We ran transition-state theory on HSE06-D3(BJ)//r2SCAN+rVV10 on (cyclopentadienyl)tris(dimethylamido)hafnium adsorbed on a full inhibitor layer of HCOOH (bound by HCOOH + OH* → CHO2* + H2O; 4.1 per nm²) on amorphous SiO2 with 4.1 OH per 100 Å² of surface (lateral cell area 1.45 nm², under 10 Pa of gas) (remark: not checked against measurements; one patch of a glass that a learned potential made; the slab has a lower form; with estimated vibrations) and found that its log10 of the equilibrium fractional coverage by the intact molecule at 250 °C, ignoring reactions is -9.5.
We ran transition-state theory on rev-vdW-DF2//r2SCAN+rVV10 on Mo(CO)6 adsorbed on a full inhibitor layer of 3-hexyne (bound by hexyne → C6H9* + ½ H2; 3.4 per nm²) on bare W(110) (1.48 nm² cell, gas at 10 Pa) (remark: not checked against measurements; with estimated vibrations) and found that its log10 of the equilibrium fractional coverage by the intact molecule at 250 °C, ignoring reactions is -9.9.
When isopropoxodimethylaluminium adsorbed on O-terminated TiN(111) with 1 ML O on the sites of the next N layer and H on 1/3 of the O atoms (lateral cell area 0.93 nm², under 10 Pa of gas) is calculated with transition-state theory on rev-vdW-DF2//r2SCAN+rVV10 (remark: not checked against measurements), the log10 of the equilibrium fractional coverage by the intact molecule at 250 °C, ignoring reactions is -8.7.
We ran transition-state theory on r2SCAN+rVV10 on (1-ethyl-1,4-cyclohexadiene)(ethylbenzene)ruthenium adsorbed on bare ruthenium(0001) (lateral cell area 1.01 nm², under 10 Pa of gas) (remark: crowded by its periodic images; the adsorbed molecule has a nearly broken bond) and found that its log10 of the equilibrium fractional coverage by the intact molecule at 250 °C, ignoring reactions is 0.0.
We ran transition-state theory on r2SCAN+rVV10 on H2O adsorbed on a full inhibitor layer of aniline (bound by aniline → C6H6N* + ½ H2; 2.6 per nm²) on bare molybdenum(110) (lateral cell area 1.54 nm², under 10 Pa of gas) (remark: this method missed its lab check on layers' densities and losses) and found that its log10 of the equilibrium fractional coverage by the intact molecule at 250 °C, ignoring reactions is -7.5.
When tetrakis(ethylmethylamido)hafnium adsorbed on bare copper(111) (lateral cell area 1.48 nm², under 10 Pa of gas) is calculated with transition-state theory on optB88-vdW//r2SCAN+rVV10 (remark: not checked against measurements), the log10 of the equilibrium fractional coverage by the intact molecule at 250 °C, ignoring reactions is -3.6.
We ran transition-state theory on optB88-vdW//r2SCAN+rVV10 on acetylacetone (enol) adsorbed on bare C54-TiSi2(001) (1.57 nm² cell, gas at 10 Pa) (remark: not checked against measurements; the slab has a lower form) and found that its log10 of the equilibrium fractional coverage by the intact molecule at 250 °C, ignoring reactions is 0.0.
When MoCl5 adsorbed on a full inhibitor layer of isopropanol (bound by iPrOH + OH* → C3H7O* + H2O; 3.6 per nm²), less one molecule per cell, on amorphous Al2O3 with 7.2 OH per 100 Å² of surface (lateral cell area 1.11 nm², under 10 Pa of gas) is calculated with transition-state theory on rev-vdW-DF2//r2SCAN+rVV10 (remark: not checked against measurements; one patch of a glass that a learned potential made; the slab has a lower form; with estimated vibrations), the log10 of the equilibrium fractional coverage by the intact molecule at 400 °C, ignoring reactions is -10.1.
When GeCl4 adsorbed on NH2/NH-terminated amorphous Si3N4 (4.3 NH2/nm², 4.3 NH/nm²) (lateral cell area 1.16 nm², under 10 Pa of gas) is calculated with transition-state theory on ωB97M-V//r2SCAN+rVV10 (remark: not checked against measurements; includes a surface proton's move; one patch of a glass that a learned potential made; the slab has a lower form), the log10 of the equilibrium fractional coverage by the intact molecule at 250 °C, ignoring reactions is -3.3.
We ran transition-state theory on optB88-vdW//r2SCAN+rVV10 on MoO2Cl2 adsorbed on a full inhibitor layer of aniline (bound by aniline → aniline*; 1.8 per nm²), less one molecule per cell, on bare platinum(111) (lateral cell area 1.67 nm², under 10 Pa of gas) (remark: not checked against measurements; with estimated vibrations) and found that its log10 of the equilibrium fractional coverage by the intact molecule at 400 °C, ignoring reactions is -0.8.
When Ge2H6 adsorbed on Ge(100) (2×1) reconstructed surface with every dimer atom capped by one H (lateral cell area 1.28 nm², under 10 Pa of gas) is calculated with transition-state theory on HSE06-D3(BJ)//r2SCAN+rVV10 (remark: not checked against measurements), the log10 of the equilibrium fractional coverage by the intact molecule at 250 °C, ignoring reactions is -7.0.